Calculated properties

| Crystal | Symmetry | Method | Wavenumber of the lowest-lying optical phonon at the Brillouin zone centre (negative if imaginary) [cm^-1] |
|---|---|---|---|
| orthorhombic BiTaSe4 | Cmmm, #65 | MACE-MPA-0 (machine-learned potential) | -59.82 |